{"compound": "solid Ga2(CH2SiMe3)4(dmae)2 (CH2SiMe3 has SMILES C[Si](C)(C)[CH2-])", "system": "molecular solid, C2/c, 2 f.u. per primitive cell, assumed isostructural with the indium analogue", "method": "rev-vdW-DF2", "crystal density [g cm⁻³]": 1.222, "length of the crystallographic unique axis [Å]": 17.447}
{"compound": "elemental tantalum", "space_group": "No. 229", "system": "randomly placed Sb atoms on Ta sites, c = 3.0/100 per lattice site", "method": "GGA-PBEsol", "theoretical density [g cm⁻³]": 16.9, "volume dilatation referred to a perfect lattice of as many sites (uncertain by no less than 0.5 percentage points) [%]": 0.6}
{"compound": "wurtzite ZnO with Li on 4.17% of the cation sites and compensating vacancies on 2.08% of the O sites", "system": "stress-free, one quasi-random Zn46Li2O47 cell", "method": "r²SCAN+rVV10", "calculated density [g cm⁻³]": 5.563, "effective polar phonon frequency perpendicular to c [1/cm]": 406, "effective frequency of polar phonons polarized along c [1/cm]": 377}
{"compound": "elemental ruthenium", "space_group": "No. 194", "system": "randomly placed Ga atoms on Ru sites, c = 12.0/100 per lattice site", "method": "GGA-PBEsol", "theoretical density [g cm⁻³]": 12.1, "volume dilatation referred to a perfect lattice of as many sites (uncertain by no less than 0.5 percentage points) [%]": 0.9}
{"compound": "monoclinic HfO2 (P21/c) alloyed with Al and V at 9.38% and 9.38% of the metal sites, respectively", "system": "zero external stress, random alloy modelled by one Hf26Al3V3O64 SQS", "method": "r²SCAN+rVV10", "calculated density [g cm⁻³]": 9.114, "effective phonon frequency of the polar modes [1/cm]": 332}
{"compound": "polar orthorhombic (Pca21) HfO2 with Ho on 6.25% of the cation sites and compensating vacancies on 1.56% of the O sites", "system": "stress-free, one quasi-random Hf30Ho2O63 cell", "method": "r²SCAN+rVV10", "calculated density [g cm⁻³]": 10.374, "effective phonon frequency of the polar modes [1/cm]": 305}
{"compound": "NiAl", "space_group": "Pm-3m", "system": "randomly placed Zr atoms on Al sites, 11.8 per 100 lattice sites, or 24% of the Al sites", "method": "GGA-PBEsol", "theoretical density [g cm⁻³]": 6.52, "volume dilatation referred to a perfect lattice of as many sites (uncertain by no less than 0.5 percentage points) [%]": 10.0}
{"compound": "copper", "space_group": "No. 225", "system": "randomly placed Ta atoms on Cu sites, c = 2.9/100 per lattice site", "method": "GGA-PBEsol", "theoretical density [g cm⁻³]": 9.64, "volume dilatation referred to a perfect lattice of as many sites (uncertain by no less than 0.5 percentage points) [%]": 2.3}
{"compound": "Ni3Al", "space_group": "Pm-3m", "system": "randomly placed interstitial O atoms, 2.9 per 100 lattice sites, begun with parallel moments", "method": "GGA-PBEsol", "theoretical density [g cm⁻³]": 7.64, "volume dilatation referred to a perfect lattice of as many sites (uncertain by no less than 0.5 percentage points) [%]": 2.3}
{"compound": "NiSi2", "space_group": "Fm-3m", "system": "randomly placed W atoms on Ni sites, 2.9 per 100 lattice sites, or 9% of the Ni sites", "method": "GGA-PBEsol", "theoretical density [g cm⁻³]": 5.24, "volume dilatation referred to a perfect lattice of as many sites (uncertain by no less than 0.5 percentage points) [%]": 1.8}
{"compound": "ruthenium monoaluminide", "space_group": "No. 221", "system": "randomly placed Rh atoms on Ru sites, c = 6.1/100 per lattice site, or 12% relative to Ru sites only", "method": "GGA-PBEsol", "theoretical density [g cm⁻³]": 8.07, "volume dilatation referred to a perfect lattice of as many sites (uncertain by no less than 0.5 percentage points) [%]": 0.0}
{"compound": "solid Mn2(C8H6)(CO)6 (C8H6 has SMILES C1=CC2=CC=CC2=C1)", "system": "molecular crystal, space group P-1, 1 formula unit per primitive cell", "method": "rev-vdW-DF2", "crystal density [g cm⁻³]": 1.901, "Γ-point frequency of the lowest optical branch [1/cm]": 57}
{"compound": "nickel monosilicide", "space_group": "No. 62", "system": "randomly placed Mo atoms on Ni sites, c = 6.2/100 per lattice site, or 12% relative to Ni sites only", "method": "GGA-PBEsol", "remark": "a cell changed shape, which a film might not allow", "theoretical density [g cm⁻³]": 6.19, "volume dilatation referred to a perfect lattice of as many sites (uncertain by no less than 0.5 percentage points) [%]": 3.6}
{"compound": "calcium-doped wurtzite Zn0.67Mg0.33O (16.7% of cation sites)", "system": "zero external stress, random alloy modelled by one Zn24Mg16Ca8O48 SQS", "method": "r²SCAN+rVV10", "calculated density [g cm⁻³]": 4.234, "effective polar phonon frequency perpendicular to c [1/cm]": 432, "effective frequency of polar phonons polarized along c [1/cm]": 371}
{"compound": "wolfram", "space_group": "No. 229", "system": "randomly placed Rh atoms on W sites, c = 12.0/100 per lattice site", "method": "GGA-PBEsol", "theoretical density [g cm⁻³]": 18.8, "volume dilatation referred to a perfect lattice of as many sites (uncertain by no less than 0.5 percentage points) [%]": -1.2}
{"compound": "polar orthorhombic (Pca21) ZrO2 with Pr on 12.5% of the cation sites and compensating vacancies on 3.12% of the O sites", "system": "stress-free, one quasi-random Zr28Pr4O62 cell", "method": "r²SCAN+rVV10", "remark": "the polar phase is strongly distorted", "calculated density [g cm⁻³]": 6.093, "effective phonon frequency of the polar modes [1/cm]": 263}